Relaxed structures from a DFT study of these cases:
- a (111) superlattice of rock-salt SrO and BaO; 2 and 2 cation planes in turn, stress-free
- rock-salt BaO; stress-free

They can include metastable forms, forms that only their symmetry keeps from distorting, and reference structures, such as a clean host or a free molecule. Many lattices were held, and may come from another functional. Learned potentials proposed many of the starting structures, and made any amorphous part.

A crystal, started in the rock salt structure (BaSrO2), relaxed in PBEsol with the lattice free:
{"group": "R-3m", "cell": {"a": 3.746, "c": 36.941}, "sites": [["Ba", "6c", 0, 0, 0.3776], ["O", "3a", 0, 0, 0], ["O", "3b", 0, 0, 0.5], ["O", "6c", 0, 0, 0.245], ["Sr", "6c", 0, 0, 0.1275]]}

A crystal, started in the rock salt structure (BaSrO2), relaxed in r2SCAN+rVV10 with the lattice free:
{"group": "R-3m", "cell": {"a": 3.761, "c": 37.117}, "sites": [["Ba", "6c", 0, 0, 0.3777], ["O", "3a", 0, 0, 0], ["O", "3b", 0, 0, 0.5], ["O", "6c", 0, 0, 0.2447], ["Sr", "6c", 0, 0, 0.1276]]}

A crystal, started in the rock salt structure (BaSrO2), relaxed in LDA with the lattice free:
{"group": "R-3m", "cell": {"a": 3.705, "c": 36.592}, "sites": [["Ba", "6c", 0, 0, 0.3777], ["O", "3a", 0, 0, 0], ["O", "3b", 0, 0, 0.5], ["O", "6c", 0, 0, 0.2447], ["Sr", "6c", 0, 0, 0.1277]]}
